First-principles data

crystal; symmetry; case; method; remark; result
Bi7Te8Se2Cl2; R-3m; -; r²SCAN+rVV10; -; "shear modulus 11 GPa; Young's modulus 30 GPa"
lithium hafnium oxide Li4Hf2O5; P1, #1; -; r²SCAN; -; net magnetic moment 0.00 μB per atom
Sc-Ni-Ga compound Sc3Ni2Ga9; Immm, #71; (130) facet, no spin; r²SCAN; -; surface energy 1.19 J/m²
Li3GaGeSe5; Cc, #9; -; the study of doping limits (r²SCAN+rVV10, against HSE06's band edges); -; "p-type doping limit above the valence-band top 0.86 eV; n-type doping limit below the conduction-band bottom 0.88 eV; lower doping limit 0.86 eV"
Mo3N2; P63/mcm; -; r²SCAN; -; formation energy -0.45 eV per atom
NiAlIO6; P42nm, #102; -; HSE06; -; computed band gap 3.18 eV
Zn3FeO4; Pmn21; -; a learned potential, on slabs that it relaxed and DFT didn't; -; "mean surface energy of the equilibrium shape, from slabs that a learned potential relaxed and DFT didn't 1.16 J/m²; share of the equilibrium shape on its main form of face, from slabs that a learned potential relaxed and DFT didn't 27 %; flatness of the equilibrium shape, from slabs that a learned potential relaxed and DFT didn't 1.08; elongation of the equilibrium shape, from slabs that a learned potential relaxed and DFT didn't 1.19; sphericity of the equilibrium shape, from slabs that a learned potential relaxed and DFT didn't 0.91"
Cs3RbLi3Te3; P4/nmm; -; PBEsol; -; volume 39.0 Å³ per atom
NaSr3SiS3; P-1, #2; -; r²SCAN; -; bulk modulus 38 GPa
InMo(PO4)3; R-3, #148; -; r²SCAN; -; formation energy -2.22 eV per atom
BaMnF4; Cmc21; -; r²SCAN+U; -; bulk modulus 58 GPa
yttrium copper vanadium oxide Y4CuV3O16; C222, #21; -; r²SCAN+U; the magnetic order is undecided; net magnetic moment 0.17 μB per atom